| Compound | Space group | Functional | Result |
|---|---|---|---|
| monoclinic yttrium zirconium nitride (YZr₁₁N₁₆) | Pm | r2SCAN | mass per unit volume 6.17 g/cm3; energy above the convex hull of competing phases 68 meV atom⁻¹; cohesive energy 6.86 eV/atom; DOS at the Fermi level 0.23 per eV per atom |
| tetragonal intermetallic Ti₂Ni₂Pt | I4/mmm | r2SCAN | mass per unit volume 9.99 g/cm3; cohesive energy 5.53 eV/atom; DOS at the Fermi level 0.513 per eV per atom |
| Cd2Al6Te11 | C2 | r2SCAN+rVV10 | mass per unit volume 4.90 g/cm3; energy above the convex hull of competing phases 8 meV atom⁻¹; cohesive energy 3.31 eV/atom |
| CsSc2OTe2 | P4/mmm | r2SCAN | mass per unit volume 4.90 g/cm3; energy above the convex hull of competing phases 14 meV atom⁻¹; cohesive energy 4.73 eV/atom; DOS at the Fermi level 0.31 per eV per atom |
| ZrIrAs | Pnma | r2SCAN | mass per unit volume 11.94 g/cm3; energy above the convex hull of competing phases 76 meV atom⁻¹; cohesive energy 6.20 eV/atom; DOS at the Fermi level 0.13 per eV per atom |
| orthorhombic tantalum niobium telluride (Ta₇Nb₆Te₂₆) | Ama2 | r2SCAN+rVV10 | mass per unit volume 7.59 g/cm3; energy above the convex hull of competing phases 34 meV atom⁻¹; cohesive energy 4.66 eV/atom; DOS at the Fermi level 0.14 per eV per atom |
| orthorhombic iron cobalt nickel silicide (Fe₅Co₉NiSi₅) | Imm2 | r2SCAN | mass per unit volume 7.62 g/cm3; energy above the convex hull of competing phases 27 meV atom⁻¹; cohesive energy 5.08 eV/atom; DOS at the Fermi level 0.48 per eV per atom |
| hexagonal HoGaPO | P6₃/mmc | r2SCAN | mass per unit volume 6.69 g/cm3; energy above the convex hull of competing phases -4 meV atom⁻¹ |
| monoclinic KGd₃O₂NI₃ | C2/m | r2SCAN+rVV10 | mass per unit volume 5.88 g/cm3; energy above the convex hull of competing phases 63 meV atom⁻¹; cohesive energy 5.30 eV/atom |
| trigonal yttrium niobium carbide (YNb₂C₃) | P3̄m1 | r2SCAN | mass per unit volume 6.86 g/cm3; energy above the convex hull of competing phases 35 meV atom⁻¹; cohesive energy 7.22 eV/atom; DOS at the Fermi level 0.24 per eV per atom |
| InAl2N3 | Cmc21 | r2SCAN | mass per unit volume 4.92 g/cm3; energy above the convex hull of competing phases 8 meV atom⁻¹; cohesive energy 5.11 eV/atom |
| Zr4CN | I41md | r2SCAN | mass per unit volume 6.49 g/cm3; energy above the convex hull of competing phases 32 meV atom⁻¹; cohesive energy 6.89 eV/atom; DOS at the Fermi level 0.62 per eV per atom |